Calculated properties

WC predicts that Au2Ge2BiSb (No. 6) (+1% [001] uniaxial strain, lateral dimensions fixed) has an electronic DOS in a window of about ±0.2 eV centered on the Fermi energy of 0.463 states/eV per atom. r2SCAN meta-GGA gives MgRh5 (No. 189) (+1% biaxial strain parallel to (0001)) an electronic DOS in a window of about ±0.2 eV centered on the Fermi energy of 1.153 states/eV per atom, a strain energy of 3.288 meV/atom and a mean biaxial stress (tension positive) of 3.739 GPa.